DFT results

compound & case & method & result \\
\hline
gaseous GeMe3(NHMe) & name: trimethyl(methylamino)germane & ωB97X-D3(BJ) & net Hirshfeld charge on the Ge atom 0.44 e; least positive Hirshfeld (stockholder) charge on one coordinated methyl group -0.10 e; maximum Hirshfeld charge on a single methyl ligand -0.09 e; Hirshfeld charge on the methylamido ligand -0.16 e \\
gaseous Ge(SiH3)2⁺ & doublet, cation of: bis(silyl)germanium & ωB97X-D3(BJ) & net Hirshfeld charge on the Ge atom 0.46 e; Hirshfeld charge on each silyl ligand 0.27 e; Hirshfeld spin density on Ge 0.72; Hirshfeld spin population on each silyl ligand 0.14 \\
gaseous GeMe3(NMe2)⁺ & doublet, cation of: (dimethylamino)trimethylgermane & ωB97X-D3(BJ) & net Hirshfeld charge on the Ge atom 0.50 e; Hirshfeld charge on each CH3 ligand 0.00 e; sum of Hirshfeld atomic charges in the dimethylamido ligand 0.50 e; Hirshfeld spin density on Ge 0.02; Hirshfeld fragment spin population per methyl ligand 0.02; sum of Hirshfeld atomic spin populations over the dimethylamido ligand 0.94 \\
gaseous GeFI⁻ & doublet, anion of: fluoroiodogermylene & ωB97X-D3(BJ) & net Hirshfeld charge on the Ge atom -0.20 e; net Hirshfeld charge on the F atom -0.35 e; net Hirshfeld charge on the I atom -0.45 e; Hirshfeld spin density on Ge 0.86; Hirshfeld spin density on F 0.06; Hirshfeld spin density on I 0.08 \\
gaseous GeCl2(NMe3) & name: dichloro(trimethylamine)germanium & ωB97X-D3(BJ) & net Hirshfeld charge on the Ge atom 0.21 e; Hirshfeld partial charge on each chlorine atom -0.25 e; Hirshfeld charge on the trimethylamine ligand 0.29 e \\
gaseous GeS⁺ & doublet, cation of: germanium monosulfide & ωB97X-D3(BJ) & net Hirshfeld charge on the Ge atom 0.81 e; net Hirshfeld charge on the S atom 0.19 e; Hirshfeld spin density on Ge 0.11; Hirshfeld spin density on S 0.89 \\
gaseous GeMe3(NSi2H6) & name: (disilylamino)trimethylgermane & ωB97X-D3(BJ) & net Hirshfeld charge on the Ge atom 0.46 e; Hirshfeld charge on each CH3 ligand -0.06 e; Hirshfeld charge on the disilylamido ligand -0.26 e \\
gaseous GeH4⁺ & doublet, rearranged, cation of: germane & ωB97X-D3(BJ) & net Hirshfeld charge on the Ge atom 0.68 e; Hirshfeld q$_{min}$(H) 0.04 e; highest net charge on an individual hydrogen atom from Hirshfeld population analysis 0.12 e; Hirshfeld spin density on Ge 0.78; minimum Hirshfeld spin population on any H atom 0.02; highest Hirshfeld spin population among the hydrogen atoms 0.09 \\
gaseous GeO⁺ & doublet, cation of: germanium monoxide & ωB97X-D3(BJ) & net Hirshfeld charge on the Ge atom 1.06 e; net Hirshfeld charge on the O atom -0.06 e; Hirshfeld spin density on Ge 0.07; Hirshfeld spin density on O 0.93 \\
gaseous GeClBr3 & name: tribromochlorogermane & ωB97X-D3(BJ) & net Hirshfeld charge on the Ge atom 0.35 e; net Hirshfeld charge on the Cl atom -0.11 e; Hirshfeld partial charge on each bromine atom -0.08 e \\
gaseous GeH2(SiH3) & name: dihydrido(silyl)germanium & ωB97X-D3(BJ) & net Hirshfeld charge on the Ge atom 0.11 e; Hirshfeld charge on each terminal H atom bonded to the central Ge -0.06 e; q$_{Hirshfeld}$(SiH3) 0.00 e; Hirshfeld spin density on Ge 0.80; Hirshfeld spin population ρ$_{spin}$ of each single-atom H substituent on the central Ge 0.04; Hirshfeld spin on the silyl ligand 0.13 \\
gaseous GeCl⁻ & triplet, anion of: chlorogermylidyne radical & ωB97X-D3(BJ) & net Hirshfeld charge on the Ge atom -0.57 e; net Hirshfeld charge on the Cl atom -0.43 e; Hirshfeld spin density on Ge 1.86; Hirshfeld spin density on Cl 0.14 \\
gaseous GeBr2⁺ & doublet, cation of: dibromogermylene & ωB97X-D3(BJ) & net Hirshfeld charge on the Ge atom 0.64 e; Hirshfeld partial charge on each bromine atom 0.18 e; Hirshfeld spin density on Ge 0.51; spin population (Hirshfeld) of each bromine atom 0.24 \\
gaseous GeCl3(OSiH3)⁻ & doublet, anion of: trichloro(siloxy)germane & ωB97X-D3(BJ) & net Hirshfeld charge on the Ge atom 0.31 e; Hirshfeld q$_{min}$(Cl) -0.34 e; highest net charge on an individual chlorine atom from Hirshfeld population analysis -0.26 e; Hirshfeld charge on the siloxo ligand -0.39 e; Hirshfeld spin density on Ge 0.44; minimum Hirshfeld spin population on any Cl atom 0.09 \\
gaseous GeMe2F⁺ & singlet, cation of: fluorodimethylgermanium & ωB97X-D3(BJ) & net Hirshfeld charge on the Ge atom 0.83 e; Hirshfeld charge on each CH3 ligand 0.16 e; net Hirshfeld charge on the F atom -0.16 e \\
gaseous GeMe3(SiCl3) & name: trimethyl(trichlorosilyl)germane & ωB97X-D3(BJ) & net Hirshfeld charge on the Ge atom 0.30 e; Hirshfeld charge on each CH3 ligand -0.07 e; Hirshfeld charge on the trichlorosilyl ligand -0.11 e \\
gaseous Ge(SiH3)3 & name: tris(silyl)germanium & ωB97X-D3(BJ) & net Hirshfeld charge on the Ge atom 0.01 e; Hirshfeld charge on each silyl ligand 0.00 e; Hirshfeld spin density on Ge 0.70; Hirshfeld spin population on each silyl ligand 0.10 \\
gaseous GeOF⁺ & singlet, cation of: fluorooxogermanium & ωB97X-D3(BJ) & net Hirshfeld charge on the Ge atom 1.21 e; net Hirshfeld charge on the O atom -0.17 e; net Hirshfeld charge on the F atom -0.04 e \\
gaseous GeBr3 & name: tribromogermyl radical & ωB97X-D3(BJ) & net Hirshfeld charge on the Ge atom 0.30 e; Hirshfeld partial charge on each bromine atom -0.10 e; Hirshfeld spin density on Ge 0.54; spin population (Hirshfeld) of each bromine atom 0.15 \\
gaseous GeFBr⁺ & doublet, cation of: bromofluorogermylene & ωB97X-D3(BJ) & net Hirshfeld charge on the Ge atom 0.86 e; net Hirshfeld charge on the F atom -0.11 e; net Hirshfeld charge on the Br atom 0.25 e; Hirshfeld spin density on Ge 0.55; Hirshfeld spin density on F 0.11; Hirshfeld spin density on Br 0.34 \\
gaseous GeEt2⁻ & doublet, anion of: diethylgermanium & ωB97X-D3(BJ) & net Hirshfeld charge on the Ge atom -0.33 e; net charge on each ethyl moiety from Hirshfeld population analysis -0.33 e; Hirshfeld spin density on Ge 0.81; Hirshfeld spin population on each ethyl ligand 0.09 \\
gaseous GeH2Me2⁺ & doublet, cation of: dimethylgermane & ωB97X-D3(BJ) & net Hirshfeld charge on the Ge atom 0.56 e; Hirshfeld charge on each terminal H atom bonded to the central Ge 0.01 e; least positive Hirshfeld (stockholder) charge on one coordinated methyl group 0.09 e; maximum Hirshfeld charge on a single methyl ligand 0.34 e; Hirshfeld spin density on Ge 0.23; Hirshfeld spin population ρ$_{spin}$ of each single-atom H substituent on the central Ge 0.02 \\
gaseous GeH(NH2)2⁺ & singlet, cation of: diamidohydridogermanium & ωB97X-D3(BJ) & net Hirshfeld charge on the Ge atom 0.75 e; Hirshfeld charge of the lone H atom attached to the central Ge atom 0.05 e; Hirshfeld charge on each NH2 ligand 0.10 e \\
gaseous GeMe(CF3)⁺ & doublet, cation of: methyl(trifluoromethyl)germanium & ωB97X-D3(BJ) & net Hirshfeld charge on the Ge atom 0.74 e; q$_{Hirshfeld}$(CH₃) 0.16 e; Hirshfeld charge of the trifluoromethyl group 0.10 e; Hirshfeld spin density on Ge 0.63; Hirshfeld spin population on the methyl ligand 0.15; Hirshfeld spin population on the CF3 ligand 0.23 \\